Calculated properties

r2SCAN run on triclinic AgCu19 in P-1, substitutional nickel on the copper site (NiCu) (site 9 of 10), 1 in every 38 substituted finished: substitution energy E_sub = 0.06 eV
HSE06 run on orthorhombic WTi3O8 in Immm finished: magnetic moment per atom = 0.17 μB per atom
r2SCAN+SOC run on tetragonal AgSn2 in I4/mmm, substitutional gallium on the tin site (GaSn), 1 in every 18 substituted (remark: doubtful: it includes the strain energy of another functional's geometry) finished: substitution energy E_sub = 0.05 eV
HSE06 run on tetragonal Rh5Pd in P4/mmm (remark: doubtful: it includes the strain energy of another functional's geometry) finished: formation enthalpy = 0.04 eV/atom
rVV10 run on BiSbSeTe2 in R-3m, sheet, 2 layers finished: cleavage energy = 0.42 J m⁻²
r2SCAN run on orthorhombic Nb2TiVS8 in Cmmm finished: atomic volume = 19.5 Å³ per atom
r2SCAN+rVV10 run on monoclinic W2SeTe3 in P21/m finished: average spacing between adjacent layers = 7.053 angstrom
LDA run on tetragonal Ag2Zn2Sn in P4/mbm, substitutional gold on the zinc site (AuZn), 1 in every 12 substituted finished: N(E) within ~0.4 eV of E_F = 0.277 states/eV per atom
LDA run on tetragonal Mg2Y3Sc(101) surface in P4/mmm, film 3.5 angstroms in thickness finished: electron work function = 3.33 eV
PBEsol run on hexagonal Nb5Si3 in P63/mcm, substitutional nickel on the silicon site (NiSi), 1 in every 12 substituted (remark: doubtful: the average over energy may be far from the value at the Fermi level itself, and can even change the other way) finished: N(E) within ~0.4 eV of E_F = 0.709 states/eV per atom
r2SCAN+D3(BJ) run on monoclinic Cu8Al3(100) surface in C2/m, film 8.0 angstroms in thickness finished: electron work function = 4.43 eV
MACE-MPA-0 (machine-learned potential) run on monoclinic GeBiSbTe4 in P2, neutral native antimony interstitial (Sb(i)), 28-atom host supercell, chemical potentials taken from the elemental phases finished: ΔE_f = -0.33 eV
r2SCAN run on HgZn4Se2Te3 in R3m finished: formation enthalpy = -0.54 eV/atom
r2SCAN+SOC run on Ca2MgAu3Al4 in C222 finished: N(E) within ~0.4 eV of E_F = 0.462 states/eV per atom
PBEsol run on hexagonal CoNi3(11-20) surface in P-6m2, film 7.4 angstroms in thickness finished: N(E) within ~0.2 eV of E_F = 1.486 states/eV per atom, spin polarization near the Fermi level = -78.60 %, largest atomic spin magnetic moment = 1.956 μB
HSE06 run on rhombohedral Sc2SiTe in R-3m, substitutional arsenic on the silicon site (AsSi), 1 in every 7 substituted finished: N(E) within ~0.4 eV of E_F = 0.148 states/eV per atom